Calculated properties

Sr₆Rh₂Au in P-31m, No. 162
functional: r²SCAN
avg. Bader charge (Sr): 1.12 e
avg. Bader charge (Rh): -2.34 e
avg. Bader charge (Au): -2.06 e

CeAcTaN₄ in Cmcm, No. 63
functional: r2SCAN shifted to the HSE06 gap
computed absorption onset relative to the band gap: 0.00 eV
threshold energy for direct absorption of 10 per micrometer: 1.70 eV
direct contribution to the absorption coefficient at 589 nm: 26 per μm
maximum theoretical PV efficiency for a 0.5-micrometer-thick absorber (direct absorption only): 32.6 %

Sc₃N₂ in P-3m1, No. 164
functional: r²SCAN
imaginary part of the dielectric constant due to interband transitions at 3 eV: 3.9
imaginary part of the dielectric constant due to interband transitions at 5 eV: 7.7

MgV₃O₇ in Pnma, No. 62
functional: r2SCAN+U
number of electrons in occupied 3d states per V atom: 3.0
VBM-referenced center of mass of the occupied V 3d partial DOS: -3.45 eV
number of electrons in occupied 2p states per O atom: 4.9
VBM-referenced center of mass of the occupied O 2p partial DOS: -3.99 eV

Sc2Mg3AgAu2 in P-4m2
functional: r²SCAN
formation energy per atom: -0.50 eV/atom

Mo₂Ir₂PtB₅ in Imm2, No. 44
functional: r²SCAN
shear modulus G: 156 GPa
Young's modulus E: 398 GPa
Poisson's ratio (μ): 0.27
ρ: 12.8 g/cm^3
B: 292 GPa
universal anisotropy index A^U: 0.06

SrPdSi in P213
functional: r²SCAN
avg. Bader charge (Sr): 1.38 e
avg. Bader charge (Pd): -1.38 e
avg. Bader charge (Si): 0.00 e

VMnRu₂ in P4/mmm, No. 123
functional: r²SCAN
vanadium electric field gradient (Vzz): -0.68 ×10²¹ V/m²
quadrupole asymmetry parameter for vanadium: 0.00
absolute value of eQV_zz/h at the vanadium nucleus: 0.850 MHz
maximum vanadium nuclear quadrupole resonance (NQR) frequency: 0.182 MHz
manganese electric field gradient (Vzz): -0.26 ×10²¹ V/m²
quadrupole asymmetry parameter for manganese: 0.00